Simulation summary

Σ3 (55-4)/(-1-18)[1-10] asymmetric tilt grain boundary in fcc Al by RPBE (remark: not checked against measurements) -> W_sep 1.32 J/m2
bcc Mo(110) / 7.1 F atoms per nm² / bcc W(110) junction, layers bottom-up, max. strain 0.3%, close-packed directions parallel by r2SCAN (remark: this method missed its lab check; an idealized interface) -> work of separation W_sep at the weakest plane 2.34 J/m2
Σ33 (441)[1-10] STGB in FCC Ag by PBEsol (remark: not checked against measurements; a lower structure may exist; may depend on the cell's size) -> W_sep 1.81 J/m2
β-Sn (102)[010] symmetric tilt grain boundary by PBEsol (remark: not checked against measurements; a lower structure may exist; may depend on the cell's size) -> W_sep 0.80 J/m2
the Σ3 (11 11 -4)/(1 1 16)[1-10] asymmetric tilt grain boundary in bcc W by r2SCAN (remark: not checked against measurements) -> W_sep 6.16 J/m2
Al-terminated theta-CuAl2(110) joined to Al2-terminated theta-CuAl2(110) through 11.5 × 10¹⁴ atoms cm⁻² of carbon, sequence from the lowest layer up, close-packed atomic rows parallel to each other by RPBE (remark: the same calculation in r2SCAN missed its lab check; an idealized interface; the parted faces rebuild; a lower structure may exist) -> work of separation W_sep at the weakest plane 1.71 J/m2
Σ17 (410)[001] symmetric tilt boundary of a rock-salt TiN bicrystal by PBEsol (remark: not checked against measurements) -> W_sep 1.60 J/m2
the Σ9 (221)[1-10] symmetric tilt grain boundary in fcc Rh by r2SCAN (remark: not checked against measurements) -> W_sep 3.84 J/m2
m-HfO2 (111) twin boundary by r2SCAN (remark: not checked against measurements) -> W_sep 1.89 J/m2
Cl at 12.1 atoms per nm² sandwiched by CsCl-type NiAl(110) on either side, sequence from the lowest layer up, close-packed atomic rows parallel to each other by r2SCAN (remark: this method missed its lab check; an idealized interface; the parted faces rebuild; a small or negative work is unsure; a lower structure may exist) -> work of separation W_sep at the weakest plane 0.04 J/m2
the Σ57 (227)[1-10] symmetric tilt grain boundary in bcc Mo by RPBE (remark: not checked against measurements; the work of separation may be too high; may not be converged) -> W_sep 3.87 J/m2
m-ZrO2 (-211) twin boundary by HSE06 (remark: not checked against measurements; a lower structure may exist) -> W_sep 1.28 J/m2